First-principles data

PBE+D4 predicts that AgLiClBr [P3m1] has a mean atomic volume of 26 Å³/atom. LDA+U predicts that Li$_{3}$AgO$_{3}$ [P4$_{2}$/mnm] has a bulk modulus B$_{0}$ of 78 GPa. GGA-PBE predicts that Dy$_{4}$RhNi$_{6}$Sn$_{6}$ [Im-3m] has a mean atomic volume of 19 Å³/atom. PET-MAD-S 1.6 (machine-learned potential) gives AuAlN$_{2}$ [R3m] an elastic stiffness constant C$_{44}$ of 31.39 GPa, a Poisson's ratio (Voigt–Reuss–Hill average) of 0.370, a v$_{L}$ (polycrystal) of 5.137 km s⁻¹, a polycrystalline shear wave velocity of 2.332 km s⁻¹ and a θ$_{D}$ from elastic constants of 337.6 K. GGA-PBEsol gives MoSeTe [P-6m2] (+1.2% biaxial strain in the (0001) plane) a theoretical VBM–CBM gap of 0.4 eV. GGA-PBE predicts that SmLa [R-3m] (+0.75% uniaxial strain along [1-100]) has a mean atomic volume of 37 Å³/atom. r2SCAN+rVV10 gives AgBi$_{2}$ [R-3m] (remark: doubtful) a Fermi velocity averaged over the Fermi surface of 11.51 10⁵ m/s. GGA-PBE gives InGa$_{3}$Sb$_{4}$ [R3m] (remark: without LO-TO splitting) a highest-frequency Γ mode without LO–TO splitting of 201 1/cm. r²SCAN predicts that NaGe$_{5}$ [P-42$_{1}$m] (+2% uniaxial strain along [110]) has a mean atomic volume of 21 Å³/atom. PBE+D4 gives LiHgB$_{2}$C$_{2}$ [P-3m1] (at 2 GPa) a mean atomic volume of 10 Å³/atom. EAM (force field) predicts that 4H-Cu [P63/mmc] has a lowest zone-center optical phonon frequency (negative if imaginary) of 67.23 1/cm. HSE06@PBE gives antiperovskite Li3OBr [Pm-3m] a theoretical lowest direct bandgap of 5.998 eV.